compound; symmetry; case; theory; remark; A_iso(¹⁷⁷Hf) [MHz]; axial part (A∥ − A_iso)/2 of the ¹⁷⁷Hf hyperfine tensor [MHz]
monoclinic HfO2; P21/c; Y on Hf's site next to Y on Hf's site, charge -1, spin 1/2, about C1 symmetry, nucleus: Hf with 7 O at 2.05 to 2.21 Å, 2.09 Å from the atom with the most spin; HSE06; "a lower, rearranged state exists; the isotropic part lacks core polarization"; -21.8; -0.80